Simulation summary

Task: estimate the DFT (r2SCAN) result for rhombohedral SrGeF [R-3m, No. 166].
Answer: harmonic average of the effective mass of holes over crystal directions 0.870 m0, G_VRH 38.42 GPa, Young's modulus E in the Hill approximation 95.43 GPa, νH 0.242 and aggregate compressional wave velocity VP 4.874 km/s

Q: What does r2SCAN+D3(BJ) give for tetragonal CS₂ [P4₂/mnm, No. 136] (remark: doubtful)?
A: The harmonic average of the effective mass of holes over crystal directions is 0.961 m0.

Q: What does DFT (LDA) give for hemusite (MoSnCu₆S₈) (under +5.4% shear between [110] and [001])?
A: The harmonic average of the effective mass of holes over crystal directions is 0.569 m0.

Q: What does DFT (r2SCAN) give for tetragonal TiHgK₂Se₄ [I-42m, No. 121]?
A: The harmonic average of the effective mass of holes over crystal directions is 1.218 m0, the G_VRH is 14.11 GPa, the Young's modulus E in the Hill approximation is 35.73 GPa, the C11 is 42.95 GPa and the C12 is 14.54 GPa.

Task: estimate the mBJ result for trigonal SiGeC₂ [P3m1, No. 156] (P = 8 GPa).
Answer: harmonic average of the effective mass of holes over crystal directions 0.628 m0

Q: What does DFT (PBEsol) give for tetragonal Cd₅OTe₄ [I-4m2, No. 119] (P = 2 GPa)?
A: The harmonic average of the effective mass of holes over crystal directions is 0.632 m0.

Task: estimate the r2SCAN+D3(BJ) result for monoclinic C₆H₄Br₂S [P2₁/c, No. 14].
Answer: harmonic average of the effective mass of holes over crystal directions 2.412 m0

Task: estimate the DFT (LDA) result for rhombohedral Bi₂CaLi₄ [R-3m, No. 166].
Answer: harmonic average of the effective mass of holes over crystal directions 0.175 m0

Task: estimate the DFT (PBEsol) result for LiIn2Se3I [Cm].
Answer: harmonic average of the effective mass of holes over crystal directions 1.048 m0

Task: estimate the GLLB-SC result for trigonal Zn₂Sn₂SeTe₃ [P3m1, No. 156].
Answer: harmonic average of the effective mass of holes over crystal directions 0.474 m0

Q: What does DFT (LDA) give for orthorhombic TiCu₂Se₂Te [Imm2, No. 44] (+1.5% equibiaxial strain in (001))?
A: The harmonic average of the effective mass of holes over crystal directions is 0.561 m0.

Q: What does r2SCAN+D3(BJ) give for triclinic C₁₀H₃Br₂Cl₂IN₂ [P1, No. 1] (P = 2 GPa)?
A: The harmonic average of the effective mass of holes over crystal directions is 4.451 m0.

Q: What does DFT (PBEsol) give for orthorhombic Cs₃H₂F [Cmmm, No. 65]?
A: The harmonic average of the effective mass of holes over crystal directions is 0.564 m0 and the energy relative to the I4/mmm ordering is 0.095 meV/atom.

Q: What does r2SCAN+D3(BJ) give for triclinic C₈H₁₂S₄ [P-1, No. 2] (P = 1.5 GPa)?
A: The harmonic average of the effective mass of holes over crystal directions is 2.119 m0.

Task: estimate the DFT (PBEsol) result for tetragonal VCu₂NaS₄ [P-42m, No. 111] (remark: doubtful).
Answer: harmonic average of the effective mass of holes over crystal directions 0.787 m0

Q: What does sX-LDA give for C16H30Si2 [P-1] (at 2 GPa) (remark: doubtful)?
A: The harmonic average of the effective mass of holes over crystal directions is 2.812 m0.

Q: What does DFT (r2SCAN) give for hexagonal CaBaNH [P6₃mc, No. 186] (+1.2% [0001] uniaxial strain) (remark: doubtful)?
A: The harmonic average of the effective mass of holes over crystal directions is 1.899 m0.

Q: What does DFT (PBEsol) give for monoclinic Ag₃KCs₂O₆ [C2/m, No. 12] (lattice parameters set to KRb₂Ag₃O₆ values)?
A: The harmonic average of the effective mass of holes over crystal directions is 1.694 m0.

Q: What does GLLB-SC give for an isolated sheet of Sn₄Se₃Te?
A: The harmonic average of the effective mass of holes over crystal directions is 0.207 m0.

Task: estimate the DFT (r2SCAN) result for Y3InS6 [Cmc21] (on the lattice of Bi3InS6) (remark: doubtful).
Answer: harmonic average of the effective mass of holes over crystal directions 0.836 m0

Q: What does rSCAN give for trigonal ZnCdMg₂O₄ [P3m1, No. 156]?
A: The harmonic average of the effective mass of holes over crystal directions is 1.093 m0.

Q: What does mBJ give for hexagonal diamond Si [P6₃/mmc, No. 194]?
A: The harmonic average of the effective mass of holes over crystal directions is 0.307 m0.
In the lab, Si (phase not stated) shows a hole mass of 0.16 m_e (smallest effective mass).

Q: What does r2SCAN+D4 give for Mg2HgZn2S5 [I-4m2] (on the lattice of Mg2HgZn2Se5)?
A: The harmonic average of the effective mass of holes over crystal directions is 0.609 m0.

Task: estimate the DFT (PBEsol) result for tetragonal LuLiO₂ [I4₁/amd, No. 141].
Answer: harmonic average of the effective mass of holes over crystal directions 0.893 m0

Q: What does rMS-RPBEl give for tetragonal SnSrNa₂Se₄ [I-42m, No. 121]?
A: The harmonic average of the effective mass of holes over crystal directions is 1.151 m0.

Q: What does HISS give for monoclinic C₇H₄Cl₂O [P2₁, No. 4] ((001) biaxial strain, ε∥ = +3%, ε⊥ = 0) (remark: doubtful)?
A: The harmonic average of the effective mass of holes over crystal directions is 3.285 m0.

Q: What does TASK give for monoclinic Al₄Te₃Se₃ [Cm, No. 8]?
A: The harmonic average of the effective mass of holes over crystal directions is 0.710 m0.

Task: estimate the rVV10 result for monoclinic C₃H₅AuClN [P2₁/m, No. 11] (P = 2 GPa) (remark: doubtful: two programs disagree under rVV10).
Answer: harmonic average of the effective mass of holes over crystal directions 2.940 m0

Q: What does MVS give for tetragonal Al₂SrS₄ [I422, No. 97]?
A: The harmonic average of the effective mass of holes over crystal directions is 1.385 m0.

Task: estimate the DFT (PBEsol) result for tetragonal Zn₂CdMg₂O₅ [I-4m2, No. 119].
Answer: harmonic average of the effective mass of holes over crystal directions 0.819 m0, G_VRH 35.12 GPa, Young's modulus E in the Hill approximation 96.44 GPa, C11 195.8 GPa and C12 71.42 GPa

Q: What does DFT (r2SCAN) give for tetragonal Li₃PSe₄ [I-42m, No. 121]?
A: The harmonic average of the effective mass of holes over crystal directions is 1.067 m0.

Task: estimate the LDA+U result for orthorhombic H₄CuO₂Cl₂ [Pmna, No. 53] (P = 2.5 GPa).
Answer: harmonic average of the effective mass of holes over crystal directions 1.011 m0 and max. atomic spin moment ms 0.626 μ_B